Simulation summary

Task: estimate the r2SCAN+rVV10 result for BaLaPd2Sb2 (P-3m1).
Answer: volume per atom 27.5 Å³/atom

Task: estimate the r2SCAN+rVV10 result for Ga2RaPo4 (I422, tetragonal).
Answer: volume per atom 38.6 Å³/atom

Q: What does r2SCAN+rVV10 give for NbTlNa2Br8 (P-1, triclinic)?
A: The volume per atom is 29.6 Å³/atom.

Q: What does r2SCAN give for Sn2MgBa3 (Ibam, orthorhombic)?
A: The volume per atom is 40.5 Å³/atom.

Task: estimate the r2SCAN result for CaAg4Sb2 (R-3m).
Answer: volume per atom 22.4 Å³/atom

Q: What does r2SCAN+U give for RbFeAs2O7 (P-1)?
A: The volume per atom is 14.8 Å³/atom.

Task: estimate the r2SCAN+rVV10 result for NbS2 (P1).
Answer: volume per atom 19.9 Å³/atom

Task: estimate the r2SCAN+U+rVV10 result for YInVCl6 (P-31c).
Answer: volume per atom 29.0 Å³/atom

Q: What does r2SCAN give for Rb5VO4F2 (Amm2)?
A: The volume per atom is 21.5 Å³/atom.

Q: What does r2SCAN+rVV10 give for SnAl2GaSe6 (C2/c, monoclinic)?
A: The volume per atom is 27.3 Å³/atom.

Task: estimate the r2SCAN result for SrCu3Ge (P4/nmm).
Answer: volume per atom 18.1 Å³/atom

Q: What does r2SCAN+rVV10 give for C8H12CuN6O4 (P-1)?
A: The volume per atom is 9.5 Å³/atom.

Task: estimate the r2SCAN+rVV10 result for C14H16N6O4 (P21).
Answer: volume per atom 9.4 Å³/atom

Task: estimate the r2SCAN result for Ga3Ir4Mn (I4/mmm, tetragonal).
Answer: volume per atom 13.8 Å³/atom

Q: What does r2SCAN give for Fr3IO5 (Cmcm)?
A: The volume per atom is 23.4 Å³/atom.

Task: estimate the r2SCAN result for PuCr2Tl3S6 (C2/m, monoclinic).
Answer: volume per atom 22.7 Å³/atom

Task: estimate the r2SCAN result for Al5ZnRh4 (P4/mmm, tetragonal).
Answer: volume per atom 13.5 Å³/atom

Task: estimate the r2SCAN+rVV10 result for NH4Sm(C2O4)(SO4)·H2O (P21/c).
Answer: volume per atom 9.6 Å³/atom

Q: What does r2SCAN give for NiNb4Si (I422, tetragonal)?
A: The volume per atom is 16.0 Å³/atom.

Task: estimate the r2SCAN result for PdNi3TiHf2As4 (Pm, monoclinic).
Answer: volume per atom 15.9 Å³/atom

Q: What does r2SCAN give for Zn3NiSr2 (Pmm2, orthorhombic)?
A: The volume per atom is 23.8 Å³/atom.

Task: estimate the r2SCAN result for SrPt3Ge2 (P6/mmm).
Answer: volume per atom 18.7 Å³/atom

Task: estimate the r2SCAN result for CaMg30HfO32 (P4/mmm).
Answer: volume per atom 9.7 Å³/atom

Task: estimate the r2SCAN result for Cu2Ni6V (P-62m, hexagonal).
Answer: volume per atom 10.9 Å³/atom